When Li3VO4·8H2O (space group P1) is calculated with r2SCAN+rVV10, the formation energy is -1.45 eV per atom.
We ran r2SCAN meta-GGA on the (001) surface of DyZn2 (space group Imma) (ending in 2 Zn over Dy) and found that its outer atoms move out from slab middle (Zn) is -0.15 Å.
We ran r2SCAN meta-GGA on the Al–Ni antisite pair in NdNiAl4 (space group Cmcm) (charge: 0) and found that its energy to exchange two nearby atoms is 1.74 eV.
We ran r2SCAN+rVV10 with HSE06 band edges on F_Te in Cu2InAlTe4 (space group I-4) (defect formation energy minimized over growth conditions) (remark: further charges may be stable) and found that its formation energy with Fermi level at valence band top (charge +1) is 1.97 eV and its formation energy with Fermi level at valence band top (charge -1) is 3.02 eV.
When neutral v_Mg in MgZn3O4 (space group Pmn21) (μ_Mg at the Mg-rich limit) is calculated with r2SCAN meta-GGA, the formation energy is 8.70 eV.
When the (0001) surface plane of Cr6C2N (space group P-31m) (top layer a half layer of N, then 2 Cr) is calculated with r2SCAN meta-GGA, the outer atoms move out from slab middle (N) is -0.22 Å.
When the (10-10) surface plane of stillwellite-type LaSiBO5 (space group P31) (top layer O (out of LaSiO), then O, LaSi and O, from the bulk band edges) is calculated with HSE06 hybrid DFT, the ionization potential is 8.36 eV.
We ran r2SCAN meta-GGA on the (100) surface plane of Mg5AgIn4 (space group P4/mmm) (top layer 5 Mg, then AgIn4 and, on the other side, top layer AgIn4, then 5 Mg) and found that its mean surface energy is 0.76 J/m² and its mean tensile surface stress averaged over directions is 0.9 N/m.
We ran HSE06 hybrid DFT on the (010) surface plane of Na3In2(PO4)3 (space group C2/c) (top layer a half layer of Na2O4, then Na, from the bulk band edges) and found that its ionization potential is 7.99 eV.
We ran r2SCAN with HSE06 band edges on interstitial H in Cu2P7 (space group C2/m) (in the growth that favours it most) (remark: further charges may be stable) and found that its formation energy with Fermi level at valence band top (charge +1) is 0.80 eV, its formation energy with Fermi level at valence band top (charge 0) is 1.64 eV and its formation energy with Fermi level at valence band top (charge -1) is 2.31 eV.
We ran r2SCAN meta-GGA on manganese dissolved at low concentration in D024 TiPd3 (remark: it replaces Ti) and found that its heat of solution at saturation is -0.39 eV, its change of volume is 0.3 Å³ per solute atom and its solute moment is 4.3 μB.
We ran r2SCAN+rVV10 with HSE06 band edges on v_S in germanium(IV) sulfide (space group P42/nmc) (defect formation energy minimized over growth conditions) and found that its formation energy with Fermi level in mid gap is 0.95 eV.
When C on O's site in CaSi2O5 (space group P-1) (site 2i at 0.07 0.2 0.39) is calculated with r2SCAN with HSE06 band edges (remark: further charges may be stable), the zero phonon line (hole capture at charge -1) is 3.49 eV, the relaxation energy (hole capture at charge -1) is 1.18 eV, the mean phonon energy (hole capture at charge -1) is 80 meV, the lower bound on the Huang Rhys factor (hole capture at charge -1) is 14.9, the classical barrier to nonradiative capture (hole capture at charge -1) is 1.13 eV and the emission peak if radiative (hole capture at charge -1) is 2.31 eV.
We ran r2SCAN with HSE06 band edges on C_O in orthorhombic-II hafnia (crystallographic site 4c, frac. coords. [0.48, 0.25, 0.84]) (remark: further charges may be stable) and found that its unpaired electrons (charge +4) is 0.00, its unpaired electrons (charge +2) is 0.00, its unpaired electrons (charge -1) is 1 and its unpaired electrons (charge -2) is 0.00.
We ran HSE06 hybrid DFT on the (111) surface plane of Mg5NiO6 (space group C2/m) (top layer Mg2O2, then MgNiO2, from the bulk band edges) and found that its ionization potential is 5.82 eV.
We ran r2SCAN+rVV10 with HSE06 band edges on Sn_Sb in SrCuSb (space group P63/mmc) (defect formation energy minimized over growth conditions) and found that its formation energy with Fermi level in mid gap is -0.10 eV.